First-principles data

r²SCAN+U gives Sr2NiTeO6 (space group I4/m) a Ni 3d PDOS per atom integrated over occupied states of 8.2, an occupied Ni 3d band center relative to the valence band maximum of -2.53 eV, a Te 5s PDOS per atom integrated over occupied states of 0.7, an occupied Te 5s band center relative to the valence band maximum of -9.26 eV, a Te 5p PDOS per atom integrated over occupied states of 1.2 and an occupied Te 5p band center relative to the valence band maximum of -5.33 eV.
r2SCAN gives ScHfInGa (space group P4mm, No. 99) an EFG V_zz (Sc) of 0.39 ×10²¹ V/m², a η_Q(Sc) of 0.00, a magnitude of the Sc quadrupole coupling constant of 2.08 MHz, a highest pure quadrupole resonance frequency of scandium of 0.446 MHz, an EFG V_zz (Hf) of 11.1 ×10²¹ V/m² and a η_Q(Hf) of 0.00.
r2SCAN predicts that Sr2AgAl4Si3 (space group P-4m2) has a formation energy from the elements of -0.26 eV per atom.
r2SCAN gives K₃Pu₂O₇ (space group I4/mmm, No. 139) a cell volume per atom of 16.5 Å³/atom.
r²SCAN+U gives FrNpF₆ (space group P-1, No. 2) a Bader volume averaged over Fr sites of 40.4 Å^3, a Bader volume averaged over Np sites of 15.1 Å^3 and a Bader volume averaged over F sites of 17.6 Å^3.
r2SCAN gives CaLa₂Zn₈ (space group Immm, No. 71) a hyperbolic window width of 0.00 eV and a mean interband ε″ (800–2500 nm) of 49.
r²SCAN+rVV10 predicts that VW₂Se₄S₂ (space group P3m1, No. 156) has a total magnetic moment per atom of 0.11 μ_B/atom.
r²SCAN+U gives AcMo(BO₃)₂ (space group R-3, No. 148) an energy above hull (E_hull) of 26 meV/atom, a mass density of 5.88 g/cm3 and a formation enthalpy with spin-orbit coupling of -2.891 eV per atom.
r²SCAN shifted to the HSE06 gap predicts that CsKAuF₆ (space group Cm, No. 8) has a n_∞ of 1.67, a high-frequency relative permittivity of 2.80, an index of refraction at 589 nm of 1.72, a zero-frequency electronic birefringence Δn(0) of 0.101, a double refraction for 589 nm light of 0.149 and a direct absorption edge (α = 1 μm⁻¹) of 2.65 eV.
r2SCAN predicts that SrAgScSe₂S (space group Cmcm, No. 63) has a Pugh ratio (K/G) of 1.89, a longitudinal acoustic velocity of 4.33 km s⁻¹, a S-wave velocity V_S of 2.41 km s⁻¹, a Debye velocity of 2.68 km s⁻¹, a Debye temperature θ_D of 281 K and a glass limit of κ_lat of 0.63 W/m·K.
r²SCAN+U+rVV10 gives HgInVCl₆ (space group C2, No. 5) a cell volume per atom of 31.7 Å³/atom.
HSE06 gives DyCuW2O8 (space group P-1) (remark: 4f levels left out) a computed band gap E_g of 2.37 eV.
r²SCAN+rVV10 gives C₁₅H₁₅FN₂O₃ (space group P-1, No. 2) an energy above hull (E_hull) of 196 meV/atom, an E_coh of 5.01 eV per atom and a mass density of 1.49 g/cm3.
r2SCAN predicts that Pt₂Sn (space group Pnma, No. 62) has a formation energy from the elements of -0.39 eV per atom.
r2SCAN gives ScMg₂Zn (space group Cmcm, No. 63) a Sc 3d PDOS per atom integrated over occupied states of 2.3, a barycentre of the filled part of the Sc 3d band referenced to the Fermi energy of -1.14 eV, a Zn 3d PDOS per atom integrated over occupied states of 10 and a barycentre of the filled part of the Zn 3d band referenced to the Fermi energy of -7.09 eV.
r²SCAN+rVV10 gives BaGa (space group R-3m, No. 166) a 450 nm reflectance of 44 %, a 550 nm reflectance of 44 %, a 633 nm reflectance of 49 % and a 650 nm reflectance of 49 %.
r²SCAN shifted to the HSE06 gap gives Nb3Si(PO4)6 (space group R3) a computed absorption onset relative to the band gap of 0.02 eV, a direct absorption edge (α = 10 μm⁻¹) of 1.23 eV, a 589 nm absorption coefficient due to k-conserving transitions of 0.00 per μm and an ideal solar conversion efficiency of a 0.5 micron thick PV cell without phonon-assisted absorption of 20.4 %.
r²SCAN+rVV10 predicts that La₄Ni₃Sb₈ (space group I-42m, No. 121) has a La 5d PDOS per atom integrated over occupied states of 2.3, a barycentre of the filled part of the La 5d band referenced to the Fermi energy of -2.59 eV, a La 4f PDOS per atom integrated over occupied states of 0.2, a barycentre of the filled part of the La 4f band referenced to the Fermi energy of -1.70 eV, a Ni 3d PDOS per atom integrated over occupied states of 8.9 and a barycentre of the filled part of the Ni 3d band referenced to the Fermi energy of -1.82 eV.
r2SCAN predicts that V₅Te₄ (space group C2/m, No. 12) has a DOS at E_F of 0.024 per eV per atom.
r²SCAN+SOC predicts that SrLaCuTeSe₂ (space group Cmcm, No. 63) has a magnitude of the valence-band spin splitting of 0.00 meV, a valence-band spin-splitting coefficient α of 0.00 eV Å, a conduction-band spin splitting of 0.00 meV and a conduction band spin splitting parameter α_c of 0.00 eV Å.
r2SCAN gives Pd₃AgZn₄ (space group Pmmm, No. 47) a free-carrier plasma frequency of 7.11 eV, a root-mean-square Fermi velocity of 9.85 ×10⁵ m/s, a ρ_0 × λ of 10.3 ×10⁻¹⁶ Ω m², a min. plasma freq. of 6.05 eV, a max. plasma freq. of 7.75 eV and a resistivity scaling figure of merit ρλ for the best axis of 8.87 ×10⁻¹⁶ Ω m².
r2SCAN predicts that AgCrZrS₄ (space group Imma, No. 74) has a formation energy from the elements of -1.19 eV per atom.
r2SCAN gives TmPdGa₂ (space group Cmcm, No. 63) a real part of the dielectric constant at a wavelength of 633 nm of -2.4 and an optical dielectric constant (imaginary part, 633 nm) of 18.
r2SCAN predicts that Sr₄Pd₂Ag₃ (space group C2/m, No. 12) has a CIELAB lightness L* of 80, an a* of 1, a CIE b* of 16 and a metric chroma C*_ab of 16.
r²SCAN+U predicts that TlNiSO₄ (space group P2₁/m, No. 11) has a m_e* (2° from [100]) of 0.29 m_0, an electron effective mass along the b axis of 2.1 m_0 and a m_e* at 2° from the ab-plane normal of 3.3 m_0.
r²SCAN+rVV10 gives Rb₂PuBr₄ (space group C2/m, No. 12) a shortest Pu–Br bond length of 2.97 Å and a shortest Rb–Br bond length of 3.41 Å.
r2SCAN predicts that Fe2Pd8Sb (space group C2/m) has a logarithmic derivative of the magnetic moment with respect to volume of 0.25 and a hydrostatic bulk modulus of 165 GPa.
r2SCAN predicts that Y₃Pd₇Si₄ (space group C2/m, No. 12) has a CIELAB lightness L* of 75, an a* of 0.00, a CIE b* of 1 and a metric chroma C*_ab of 1.
HSE06 predicts that CsNiNbO2F4 (space group C2) has a computed band gap E_g of 4.54 eV.
r²SCAN+rVV10 gives C₁₈H₁₂BrN₅O (space group P-1, No. 2) a shortest C–H bond length of 1.08 Å, a shortest C–N bond length of 1.15 Å, a shortest C–O bond length of 1.22 Å, a shortest N–N bond length of 1.29 Å, a shortest C–C bond length of 1.38 Å and a shortest C–Br bond length of 1.90 Å.
r2SCAN gives Ti4IrBi2 (space group I4/mcm) a total magnetic moment per atom of 0.00 μ_B/atom.
r²SCAN+U+rVV10 gives KYCuBr₆ (space group C2, No. 5) an EFG V_zz (K) of -0.55 ×10²¹ V/m², a η_Q(K) of 0.29, a magnitude of the K quadrupole coupling constant of 0.800 MHz, a highest pure quadrupole resonance frequency of potassium of 0.406 MHz, an EFG V_zz (Y) of -4.18 ×10²¹ V/m² and a η_Q(Y) of 0.61.